Calculated properties

With PBE0-D3(BJ)//ωB97X-D3(BJ), we obtain for the gas-phase ligand exchange Ti(CH3)2Cp2 + AlCl3 → Ti(CH3)2CpCl + AlCpCl2 (remark: not checked against measurements; a lower saddle may exist) a relative enthalpy ΔH of the singlet TS in step 2 of 2 at 298 K (separated reactants as zero) of 8.8 kJ mol⁻¹.
Calculations on WHCl₅ + BH₃ → WH₂Cl₄ + BH₂Cl (gas-phase ligand exchange) with r2SCAN-D4//ωB97X-D3(BJ) (ωB97X-V for some structures) (remark: not checked against measurements) yield a relative enthalpy ΔH of the singlet TS in step 2 of 2 at 298 K (separated reactants as zero) of -69.8 kJ mol⁻¹.
With r2SCAN-D4//ωB97X-D3(BJ), we obtain for Pt(acac)2 + SiCl₄ → Pt(acac)Cl + SiCl₃OC(CH₃)(CHC(CH₃)(O)) (gas phase) (acac: acetylacetonate) (remark: not checked against measurements) a relative enthalpy ΔH of the singlet TS in step 1 of 2 at 298 K (separated reactants as zero) of 125.3 kJ mol⁻¹.
Calculations on the reaction of W(NH₂)₃Cl₃ with NH₃ to form W(NH₂)₄Cl₂ and HCl in the gas phase with r2SCAN-D4//ωB97X-D3(BJ) (ωB97X-V for some structures) (remark: the same calculation in ωB97M-V missed its lab check on activation energies) yield a relative enthalpy ΔH of the singlet TS in step 1 of 2 at 298 K (separated reactants as zero) of 16.1 kJ mol⁻¹.
With r2SCAN-D4//ωB97X-D3(BJ), we obtain for MoOF₄ + Al(C₂H₅)₃ → MoO(C₂H₅)F₃ + Al(C₂H₅)₂F (gas-phase ligand exchange) (remark: not checked against measurements) a relative enthalpy ΔH of the singlet TS in step 2 of 2 at 298 K (separated reactants as zero) of -60.3 kJ mol⁻¹.
With r2SCAN-D4//ωB97X-D3(BJ), we obtain for B(CH₂CH₃)(CH₃)₂ + Zn(C₂H₅)₂ → B(CH₂CH₃)₂(CH₃) + Zn(C₂H₅)(CH₃) (gas-phase ligand exchange) (remark: not checked against measurements) a relative enthalpy ΔH of the singlet TS in step 1 of 2 at 298 K (separated reactants as zero) of 7.6 kJ mol⁻¹.
Calculations on the reaction of Rh(CH₂CHCH₂)(CO)₂ with PH₃ to form Rh(PH₂)(CO)₂ and CH₃CHCH₂ in the gas phase with ωB97M-V//ωB97X-D3(BJ) (remark: this method missed its lab check on activation energies) yield a relative enthalpy ΔH of the singlet TS in step 1 of 2 at 298 K (separated reactants as zero) of 44.8 kJ mol⁻¹.
With PBE0-D3(BJ)//ωB97X-D3(BJ), we obtain for MoH(O)₂Cl + AlH₃ → MoH₂(O)₂ + AlH₂Cl (gas-phase ligand exchange) (remark: not checked against measurements; one step's saddle wasn't found in DFT) a relative enthalpy ΔH of the singlet TS in step 1 of 2 at 298 K (separated reactants as zero) of -95.1 kJ mol⁻¹.
With ωB97M-V//ωB97X-D3(BJ), we obtain for the gas-phase ligand exchange Hf(N(CH3)2)3Cp + AlH3 → HfH(N(CH3)2)3 + AlH2Cp (remark: not checked against measurements) a relative enthalpy ΔH of the singlet TS in step 1 of 2 at 298 K (separated reactants as zero) of -10.8 kJ mol⁻¹.
With r2SCAN-D4//ωB97X-D3(BJ) (ωB97X-V for some structures), we obtain for the gas-phase ligand exchange Ru(acac)2(CO)2 + BH3 → RuH(acac)(CO)2 + BH2OC(CH3)(CHC(CH3)(O)) (acac: acetylacetonate) (remark: not checked against measurements) a relative enthalpy ΔH of the singlet TS in step 1 of 2 at 298 K (separated reactants as zero) of -21.9 kJ mol⁻¹.
Calculations on the gas-phase insertion WO2Cl2 + GeH2 → WO2(GeH2Cl)Cl with CCSD(T)//ωB97X-D3(BJ) (remark: the same calculation in ωB97M-V missed its lab check on activation energies; its basis overbinds saddles with such heavy atoms, so the barrier is probably too low) yield a relative enthalpy ΔH of the singlet TS in step 2 of 2 at 298 K (separated reactants as zero) of -129.4 kJ mol⁻¹.
Calculations on the gas-phase protolysis WH2Cp2 + PH3 → WH2(PH2)Cp + CpH with PW6B95-D3(BJ)//ωB97X-D3(BJ) (remark: the same calculation in ωB97M-V missed its lab check on activation energies) yield a relative enthalpy ΔH of the singlet TS in step 2 of 2 at 298 K (separated reactants as zero) of 187.0 kJ mol⁻¹.
With r2SCAN-D4//ωB97X-D3(BJ), we obtain for the gas-phase ligand exchange RhCl3 + SiH3N(CH3)2 → Rh(N(CH3)2)Cl2 + SiH3Cl (remark: not checked against measurements; the saddle lies below the separated products; a ground state's spin is unsure; part of the path wasn't followed, so the barrier may be higher) an activation enthalpy ΔH‡ at 298 K relative to separated reactants (singlet pathway) of -119.8 kJ mol⁻¹.
With r2SCAN-D4//ωB97X-D3(BJ), we obtain for the gas-phase silylation Ni(CH2CHCH2)Cp + Si2Cl6 → Ni(SiCl3)Cp + SiCl3CH2CHCH2 (remark: not checked against measurements; a far lower saddle may exist) a relative enthalpy ΔH of the singlet TS in step 1 of 2 at 298 K (separated reactants as zero) of 115.9 kJ mol⁻¹.
With ωB97M-V//ωB97X-D3(BJ) (ωB97X-V for some structures), we obtain for NiCl₂ + SiH₂Cl₂ → NiHCl + SiHCl₃ (gas-phase ligand exchange) (remark: not checked against measurements) an enthalpy of the activated complex at 298 K relative to the separated-reactant asymptote (triplet route, elementary step 1 of 2) of 23.1 kJ mol⁻¹.
With PBE0-D3(BJ)//ωB97X-D3(BJ), we obtain for MoOCl₄ + In(CH₃)₃ → MoO(CH₃)Cl₃ + In(CH₃)₂Cl (gas-phase ligand exchange) (remark: not checked against measurements; part of the path wasn't followed, so the barrier may be higher) an activation enthalpy ΔH‡ at 298 K relative to separated reactants (singlet pathway) of -16.6 kJ mol⁻¹.